DFT results

| crystal | symmetry | theory | remark | formation energy referenced to the C2/m phases of Ti₂Ni₃ and Ti₂Pd₃ [meV per atom] |
|---|---|---|---|---|
| Ti₂Ni₂Pd | C2/m | AM05 | doubtful: it includes the strain energy of another functional's geometry | 23.33 |